Within r2SCAN meta-GGA, La3Pt6Ga2 [#229] is found to have a number of electrons outside the atoms per formula unit of 0.07.